DFT results

single gas-phase pair of neutral Fe and Rh atoms, lowest electronic state found, spin-unrestricted / scalar-relativistic PBE0 (remark: unlike r2SCAN's) / number of unpaired electrons (nα − nβ) at r = 0.9 Å: 1 / number of unpaired electrons (nα − nβ) at r = 1.4 Å: 1
an isolated pair of neutral Al and Os atoms, lowest electronic state found, spin-unrestricted / scalar-relativistic MP2 (remark: unlike r2SCAN's) / number of unpaired electrons (nα − nβ) at r = 1.6 Å: 1
an isolated pair of neutral Y and Pd atoms, lowest electronic state found, spin-unrestricted / scalar-relativistic Hartree-Fock (remark: unlike r2SCAN's) / number of unpaired electrons (nα − nβ) at r = 0.45 Å: 5 / number of unpaired electrons (nα − nβ) at r = 0.5 Å: 3
single gas-phase pair of neutral Cr and Ba atoms, lowest electronic state found, spin-unrestricted / scalar-relativistic r2SCAN / number of unpaired electrons (nα − nβ) at r = 0.8 Å: 0.00 / number of unpaired electrons (nα − nβ) at r = 0.9 Å: 0.00 / number of unpaired electrons (nα − nβ) at r = 1 Å: 0.00 / number of unpaired electrons (nα − nβ) at r = 1.1 Å: 0.00 / number of unpaired electrons (nα − nβ) at r = 1.2 Å: 2 / number of unpaired electrons (nα − nβ) at r = 2.8 Å: 6
an isolated pair of neutral Cl and V atoms, lowest electronic state found, spin-unrestricted / scalar-relativistic MP2 (remark: unlike r2SCAN's) / number of unpaired electrons (nα − nβ) at r = 0.8 Å: 0.00 / number of unpaired electrons (nα − nβ) at r = 0.9 Å: 0.00 / number of unpaired electrons (nα − nβ) at r = 1.1 Å: 4 / number of unpaired electrons (nα − nβ) at r = 1.2 Å: 2 / number of unpaired electrons (nα − nβ) at r = 1.3 Å: 2 / number of unpaired electrons (nα − nβ) at r = 1.4 Å: 2
free La⁰ atom, lowest spin-unrestricted state found / scalar-relativistic MP2 / net number of unpaired spins: 1
single gas-phase pair of neutral Ne and Ca atoms, lowest electronic state found, spin-unrestricted / scalar-relativistic r2SCAN (remark: spin-contaminated, so the true ground state's may differ) / number of unpaired electrons (nα − nβ) at r = 0.5 Å: 2
an isolated pair of neutral Fe and In atoms, lowest electronic state found, spin-unrestricted / scalar-relativistic Hartree-Fock (remark: unlike r2SCAN's) / number of unpaired electrons (nα − nβ) at r = 2 Å: 7
single gas-phase pair of neutral Cr and Pt atoms, lowest electronic state found, spin-unrestricted / scalar-relativistic Hartree-Fock (remark: unlike r2SCAN's) / number of unpaired electrons (nα − nβ) at r = 1.3 Å: 4 / number of unpaired electrons (nα − nβ) at r = 1.4 Å: 4
single gas-phase pair of neutral Be and Ba atoms, lowest electronic state found, spin-unrestricted / scalar-relativistic LDA (remark: unlike r2SCAN's) / number of unpaired electrons (nα − nβ) at r = 0.3 Å: 0.00 / number of unpaired electrons (nα − nβ) at r = 0.6 Å: 2
single gas-phase pair of neutral Ru and Cs atoms, lowest electronic state found, spin-unrestricted / scalar-relativistic r2SCAN / number of unpaired electrons (nα − nβ) at r = 0.35 Å: 1 / number of unpaired electrons (nα − nβ) at r = 0.4 Å: 1 / number of unpaired electrons (nα − nβ) at r = 0.45 Å: 1 / number of unpaired electrons (nα − nβ) at r = 0.5 Å: 1 / number of unpaired electrons (nα − nβ) at r = 0.6 Å: 1 / number of unpaired electrons (nα − nβ) at r = 0.7 Å: 1
single gas-phase pair of neutral Be and Tl atoms, lowest electronic state found, spin-unrestricted / scalar-relativistic r2SCAN / number of unpaired electrons (nα − nβ) at r = 1 Å: 3 / number of unpaired electrons (nα − nβ) at r = 1.1 Å: 3 / number of unpaired electrons (nα − nβ) at r = 1.2 Å: 3 / number of unpaired electrons (nα − nβ) at r = 1.3 Å: 3 / number of unpaired electrons (nα − nβ) at r = 1.4 Å: 3 / number of unpaired electrons (nα − nβ) at r = 1.5 Å: 3
an isolated pair of neutral Sb and Re atoms, lowest electronic state found, spin-unrestricted / scalar-relativistic r2SCAN / number of unpaired electrons (nα − nβ) at r = 0.4 Å: 2 / number of unpaired electrons (nα − nβ) at r = 0.5 Å: 2 / number of unpaired electrons (nα − nβ) at r = 0.6 Å: 0.00 / number of unpaired electrons (nα − nβ) at r = 0.7 Å: 0.00 / number of unpaired electrons (nα − nβ) at r = 0.8 Å: 0.00 / number of unpaired electrons (nα − nβ) at r = 0.9 Å: 0.00
single gas-phase pair of neutral Sr and Pd atoms, lowest electronic state found, spin-unrestricted / scalar-relativistic CCSD(T) (remark: unlike r2SCAN's) / number of unpaired electrons (nα − nβ) at r = 0.45 Å: 2 / number of unpaired electrons (nα − nβ) at r = 0.6 Å: 0.00
single gas-phase pair of neutral Ga and Lu atoms, lowest electronic state found, spin-unrestricted / scalar-relativistic MP2 (remark: unlike r2SCAN's) / number of unpaired electrons (nα − nβ) at r = 1.5 Å: 0.00 / number of unpaired electrons (nα − nβ) at r = 1.6 Å: 0.00
single gas-phase pair of neutral Fe and Ni atoms, lowest electronic state found, spin-unrestricted / scalar-relativistic r2SCAN (remark: spin-contaminated, so the true ground state's may differ) / number of unpaired electrons (nα − nβ) at r = 0.3 Å: 2 / number of unpaired electrons (nα − nβ) at r = 0.5 Å: 2 / number of unpaired electrons (nα − nβ) at r = 1.1 Å: 2
single gas-phase pair of neutral Ru and W atoms, lowest electronic state found, spin-unrestricted / scalar-relativistic r2SCAN / number of unpaired electrons (nα − nβ) at r = 1.2 Å: 2 / number of unpaired electrons (nα − nβ) at r = 1.3 Å: 2 / number of unpaired electrons (nα − nβ) at r = 1.4 Å: 2 / number of unpaired electrons (nα − nβ) at r = 1.5 Å: 2 / number of unpaired electrons (nα − nβ) at r = 1.6 Å: 2 / number of unpaired electrons (nα − nβ) at r = 1.8 Å: 2
single gas-phase pair of neutral In and W atoms, lowest electronic state found, spin-unrestricted / scalar-relativistic Hartree-Fock (remark: unlike r2SCAN's) / number of unpaired electrons (nα − nβ) at r = 0.7 Å: 3 / number of unpaired electrons (nα − nβ) at r = 0.8 Å: 3 / number of unpaired electrons (nα − nβ) at r = 0.9 Å: 3 / number of unpaired electrons (nα − nβ) at r = 1.8 Å: 5 / number of unpaired electrons (nα − nβ) at r = 2.2 Å: 7 / number of unpaired electrons (nα − nβ) at r = 2.4 Å: 7
single gas-phase pair of neutral Al and Ca atoms, lowest electronic state found, spin-unrestricted / scalar-relativistic r2SCAN / number of unpaired electrons (nα − nβ) at r = 1 Å: 3 / number of unpaired electrons (nα − nβ) at r = 1.1 Å: 3 / number of unpaired electrons (nα − nβ) at r = 1.2 Å: 1 / number of unpaired electrons (nα − nβ) at r = 1.3 Å: 1 / number of unpaired electrons (nα − nβ) at r = 1.4 Å: 1 / number of unpaired electrons (nα − nβ) at r = 1.5 Å: 1
single gas-phase pair of neutral Li and Mo atoms, lowest electronic state found, spin-unrestricted / scalar-relativistic MP2 (remark: unlike r2SCAN's) / number of unpaired electrons (nα − nβ) at r = 0.5 Å: 1 / number of unpaired electrons (nα − nβ) at r = 1.1 Å: 1 / number of unpaired electrons (nα − nβ) at r = 1.2 Å: 1
single gas-phase pair of neutral Be and Pb atoms, lowest electronic state found, spin-unrestricted / scalar-relativistic r2SCAN / number of unpaired electrons (nα − nβ) at r = 0.45 Å: 0.00 / number of unpaired electrons (nα − nβ) at r = 0.5 Å: 0.00 / number of unpaired electrons (nα − nβ) at r = 0.6 Å: 2 / number of unpaired electrons (nα − nβ) at r = 0.7 Å: 2 / number of unpaired electrons (nα − nβ) at r = 0.8 Å: 2 / number of unpaired electrons (nα − nβ) at r = 0.9 Å: 2
an isolated pair of neutral B and Ge atoms, lowest electronic state found, spin-unrestricted / scalar-relativistic MP2 (remark: unlike r2SCAN's) / number of unpaired electrons (nα − nβ) at r = 1.5 Å: 3
single gas-phase pair of neutral Rh and Pd atoms, lowest electronic state found, spin-unrestricted / scalar-relativistic MP2 (remark: unlike r2SCAN's) / number of unpaired electrons (nα − nβ) at r = 0.7 Å: 3 / number of unpaired electrons (nα − nβ) at r = 0.8 Å: 3 / number of unpaired electrons (nα − nβ) at r = 1.6 Å: 1
an isolated pair of neutral Sc and Ti atoms, lowest electronic state found, spin-unrestricted / scalar-relativistic LDA (remark: unlike r2SCAN's) / number of unpaired electrons (nα − nβ) at r = 1.2 Å: 1 / number of unpaired electrons (nα − nβ) at r = 2 Å: 1